Simulation summary

| compound | space group | case | functional | remark | result | measured |
|---|---|---|---|---|---|---|
| trigonal NaCrSe2 | No. 164 | - | HSE06 | - | computed largest gap near EF 1.467 eV; computed highest occupied to lowest unoccupied eigenvalue gap 1.467 eV; maximum spin magnetic moment on a single atom 3.172 μB | NaCrSe2 (R-3m): ordered moment = 2.3 μB (for Cr, neutron diffraction) |
| monoclinic BaSrGeO4 | No. 11 | point defect Va_O⁰ (site 3 of 3), simulation box of 28 atoms | HSE06 | - | computed largest gap near EF 3.950 eV; computed highest occupied to lowest unoccupied eigenvalue gap 3.950 eV | - |
| orthorhombic Pb3Zr2TiO9 | No. 38 | point defect Ta_Zr, sublattice concentration 1/4 | r²SCAN | - | computed largest gap near EF 2.670 eV; computed highest occupied to lowest unoccupied eigenvalue gap 0.000 eV | - |
| rhombohedral In4Al3P7 | No. 160 | - | HSE12s | - | computed largest gap near EF 1.752 eV; computed highest occupied to lowest unoccupied eigenvalue gap 1.752 eV | - |
| cubic RbKHgTe | No. 216 | point defect Li_K, sublattice concentration 1/8 | MS-B86bl | - | computed largest gap near EF 2.086 eV; computed highest occupied to lowest unoccupied eigenvalue gap 2.086 eV | - |
| Pb8S4Se3Te | P-1 | neutral Te-on-Pb antisite (site 1 of 4), 32-atom cell | GW (G0W0 from r²SCAN) | - | computed largest gap near EF 0.346 eV; computed highest occupied to lowest unoccupied eigenvalue gap 0.346 eV | - |
| Ga7P3As2Sb2 | Cm | - | r²SCAN | - | computed largest gap near EF 0.900 eV; computed highest occupied to lowest unoccupied eigenvalue gap 0.900 eV | - |
| Cd3Hg3SeTe5 | Cm | S substituting for Te (site 4 of 5), 10% S | HSE06 | - | computed largest gap near EF 0.486 eV; computed highest occupied to lowest unoccupied eigenvalue gap 0.486 eV | - |
| tetragonal Lu2MoO6 | No. 121 | point defect Zr_Lu, sublattice concentration 1/8 | HSE06 | - | computed largest gap near EF 3.256 eV; computed highest occupied to lowest unoccupied eigenvalue gap 1.373 eV; total spin magnetic moment of the cell 1 μB; maximum spin magnetic moment on a single atom 0.492 μB | - |
| rhombohedral MgZn6S7 | No. 160 | point defect Va_Zn⁰ (site 3 of 6), simulation box of 42 atoms | PBE0-1/3 | doubtful: the moment doesn't fit the electron count, so bands are partly filled on this k-mesh | computed largest gap near EF 3.200 eV; computed highest occupied to lowest unoccupied eigenvalue gap 0.000 eV; total spin magnetic moment of the cell 1 μB; maximum spin magnetic moment on a single atom 0.473 μB | - |
| chalcopyrite zinc tin phosphide | No. 122 | - | DD-r²SCANH | - | computed largest gap near EF 1.730 eV; computed highest occupied to lowest unoccupied eigenvalue gap 1.730 eV | band gap = 1.45 eV (298 K) |
| tetragonal Ag2ZnCl4 | No. 82 | point defect Ga_Zn, sublattice concentration 1/5 | HSE06 | - | computed largest gap near EF 2.278 eV; computed highest occupied to lowest unoccupied eigenvalue gap 0.847 eV; total spin magnetic moment of the cell 1 μB; maximum spin magnetic moment on a single atom 0.366 μB | - |